According to DFT-r2SCAN, Sc on the Ga site in ordered Ga0.125Al0.875N (Cm) (chemically ordered alloy) has a Bader charge on Sc for defect charge state q = 0 of 1.88 e.